compound  symmetry  theory  remark  result
Zn2SeS  P-4m2  r²SCAN  -  distance to the next valence band 0.00 eV
Fr4Ca3H10  I4/mmm  HSE  -  calculated band gap 3.76 eV
Tl3Zn2PdF9  P-3m1  r²SCAN  -  nearest neighbours (Zn–F) 2.04 Å; nearest neighbours (Pd–F) 2.19 Å; nearest neighbours (Tl–F) 2.94 Å
SbSe2  Cm  HSE  -  calculated least direct gap 0.89 eV; calculated band gap with spin-orbit coupling 0.86 eV; calculated least direct gap with spin-orbit coupling 0.86 eV
PdNb2O6  C2/c  r²SCAN  -  shear modulus 42.9 GPa; Young's modulus 116 GPa; Poisson ratio 0.35; density 5.48 g/cm³; hydrostatic bulk modulus 120 GPa; universal anisotropy index 2.8
CeRh2Si  Cmcm  r²SCAN  -  permittivity at 633 nm (ε1) 4.9; permittivity at 633 nm (ε2) 23
CeScNi2Ge2  P-3m1  r²SCAN  -  nearest neighbours (Ni–Ge) 2.42 Å; nearest neighbours (Sc–Ni) 2.72 Å; nearest neighbours (Ce–Ge) 3.14 Å
Ca2Rh3PtGe4  P-4m2  r²SCAN  -  calculated band gap 0.00 eV
La3Ge4Si2  C2/m  r²SCAN  elastically unstable  elastic constant (C11) 129 GPa; elastic constant (C12) 57.2 GPa; elastic constant (C13) 30.4 GPa; elastic constant (C22) 86.7 GPa; elastic constant (C23) 71.6 GPa; elastic constant (C33) 115 GPa
AmZrF6  Cmme  r²SCAN  -  formation energy -3.99 eV/atom
NaLi2UCl6  R3  r2SCAN+U  -  other spins edge below the valence band top 3.12 eV; other spins edge above the conduction band bottom 0.59 eV
BaPtIn  C2/m  r²SCAN  -  interband ε2 (3 eV) 6.9; interband ε2 (5 eV) 5.0